Computed values

With r2SCAN+rVV10, we obtain for a free-standing HfO2 slab (parent phase: polar orthorhombic Pca21, orientation: (110), cation layers: 8) (polar axis along c, 2 H2O adsorbed on each surface per 36 Å² cell) (remark: not checked against measurements) a mean bond length of OH bound to 3 cations (at the surface) of 2.25 Å and a mean Bader charge of OH bound to 3 cations (at the surface) of -0.68 e.
Calculations on a slab model of the tetragonal Hf0.5Zr0.5O2 (101) surface (P42/nmc, free-standing, 6 cation layers) (Miller indices referred to a 3.6 × 3.6 × 5.2 Å cell, alternating Hf and Zr planes, 2 H2O adsorbed per 45 Å² cell on each surface) with r2SCAN+rVV10 (remark: not checked against measurements; sensitive to the arrangement of H) yield a mean bond length of OH bound to 3 cations (at the face with the lower vacuum level) of 2.34 Å and a mean Bader charge of OH bound to 3 cations (at the face with the lower vacuum level) of -0.69 e.
With r2SCAN+rVV10, we obtain for a free-standing (011) film of 8 cation layers cut from polar orthorhombic (Pca21) ZrO2 (polar axis c, with 3 HF taken up on each face per 38 Å² cell) (remark: not checked against measurements) a mean bond length of OH bound to 3 cations (at the polarization's positive face) of 2.29 Å, a mean Bader charge of OH bound to 3 cations (at the polarization's positive face) of -0.68 e, a mean bond length of H2O bound to 1 cation (at the polarization's positive face) of 2.21 Å and a mean Bader charge of H2O bound to 1 cation (at the polarization's positive face) of 0.05 e.